Compound  Space group  Case  Method  Remark  Substitution energy [eV]
ZnCN2  C2  Ga substituting for C, 1 in 8  DFT-PBEsol  doubtful: the cell isn't fully relaxed  3.7
Ca3Ir2Si4  C2/m  Ta substituting for Ca (8-fold site), 1 in 9  DFT (LDA)  doubtful: it includes the strain energy of another functional's geometry  2.2
La4GeAs2  I-42d  P substituting for As, 1 in 8  DFT-r2SCAN  -  0.1
tetragonal TiBaO₃  P4mm, tetragonal  substitutional scandium on the barium site (Sc_Ba), 1/8 substitution  rev-vdW-DF2  doubtful: it includes the strain energy of another functional's geometry  0.7
Hg2Zn2S3Se  Cm  Br substituting for Se, 1 in 4  DFT-r2SCAN  -  0.7
Cd8S5SeTe2  Pmm2  Mn substituting for Cd (site 1 of 6), 1 in 16  DFT-PBEsol  -  0.6
beta-InSe  -  substitutional vanadium on the selenium site, 1/16 substitution  MACE-MPA-0 (machine-learned potential)  doubtful: it includes the strain energy of another functional's geometry  3.6
orthorhombic Al₆Mn  -  substitutional indium on the aluminum site (In_Al) (site 1 of 3), 1/24 substitution  DFT-HSE06  -  1.0
rhombohedral In₆PAs₅  R3, rhombohedral  substitutional oxygen on the arsenic site (O_As) (site 2 of 3), 1/20 substitution  DFT-PBEsol  doubtful  -0.9
orthorhombic BaSi₆  Cmcm, orthorhombic  substitutional indium on the silicon site (In_Si) (site 2 of 3), 1/36 substitution  DFT-HSE06  -  0.2
NaCl-type InTe  -  substitutional bismuth on the indium site (Bi_In), 1/16 substitution  DFT-PBEsol  doubtful  0.4
rhombohedral ordered In₀.₂Al₀.₈P₀.₆Sb₀.₄  R3m, rhombohedral  substitutional tin on the indium site (Sn_In), 1/4 substitution  DFT-r2SCAN  -  1.5
ZrRu3C  Pm-3m  Ti substituting for Zr, 1 in 8  PET-OMat-S (machine-learned potential)  -  0.6
rhombohedral SnInSb  R3m, rhombohedral  substitutional cadmium on the indium site (Cd_In) (site 1 of 2), 1/8 substitution  DFT-HSE06  -  0.0
trigonal Hf₂TiC₂N  P3m1, trigonal  substitutional phosphorus on the carbon site (P_C) (next to 3 Hf and 3 Ti), 1/8 substitution  r²SCAN-L  doubtful: it includes the strain energy of another functional's geometry  1.1
monoclinic Zn₅HgS₃Se₃  Pm, monoclinic  substitutional chlorine on the sulfur site (Cl_S) (next to 2 Hg and 2 Zn), 1/6 substitution  DFT-r2SCAN  -  0.8
monoclinic VLuO₄  C2/c, monoclinic  substitutional iridium on the vanadium site (Ir_V), 1/4 substitution  DFT-PBEsol  -  7.9
monoclinic ordered YSc₁.₅Al₀.₅N₃  C2, monoclinic  substitutional hafnium on the scandium site (Hf_Sc) (site 2 of 3), 1/9 substitution  DFT-HSE06  doubtful  0.1
monoclinic TiCaGeO₅  C2/c, monoclinic  substitutional vanadium on the titanium site, 1/4 substitution  r²SCAN+D3(BJ)-ATM  doubtful: it includes the strain energy of another functional's geometry  2.1
triclinic ordered PtS₀.₇₅Se₀.₇₅Te₀.₅  P1, triclinic  substitutional bismuth on the tellurium site (Bi_Te) (site 1 of 2), 1/4 substitution  rVV10  -  0.2
double perovskite MoCoSr₂O₆  I4/m, tetragonal  substitutional sodium on the strontium site (Na_Sr), 1/6 substitution  DFT-PBEsol  not the ground state  3.2
Heusler Co₂MnSi  Fm-3m, cubic  substitutional niobium on the silicon site (Nb_Si), 1/8 substitution  r²SCAN-L  doubtful: it includes the strain energy of another functional's geometry  1.8
CdP2  Pna21  Ga substituting for P (site 2 of 2), 1 in 16  r²SCAN+rVV10  -  1.3
YFe2Ge2  I4/mmm  Ru substituting for Fe, 1 in 10  SevenNet-l3i5 (machine-learned potential)  -  -0.5
Pt2In3  P-3m1  Mg substituting for In (6-fold site), 1 in 18  DFT-r2SCAN  doubtful  -0.8
rock-salt TiC  Fm-3m  As substituting for Ti, 1 in 16  DFT-r2SCAN  -  7.2
tetragonal IrNb  P4/mmm, tetragonal  substitutional gadolinium on the niobium site (Gd_Nb), 1/16 substitution  MACE-MPA-0 (machine-learned potential)  -  0.8
Mn₂MgO₈  -  substitutional rhenium on the manganese site (Re_Mn) in a sheet, 1/6 substitution  r²SCAN+rVV10  doubtful: it includes the strain energy of another functional's geometry  -2.9
tetragonal Rh₅NbMg₄  P4/mmm, tetragonal  substitutional vanadium on the niobium site, 1/4 substitution  DFT-r2SCAN  -  0.1
monoclinic Al₃In₃P₅Sb  Pm, monoclinic  substitutional lead on the indium site (Pb_In) (next to 4 P), 1/6 substitution  DFT (LDA)  doubtful: it includes the strain energy of another functional's geometry  1.4
hexagonal AlTi₃  P6₃/mmc, hexagonal  substitutional silver on the titanium site (Ag_Ti), 1/18 substitution  DFT-r2SCAN  -  0.9
Na2BaMgP2O8  P-3  S substituting for O (5-fold site), 1 in 24  DFT-HSE06  doubtful: it includes the strain energy of another functional's geometry  3.4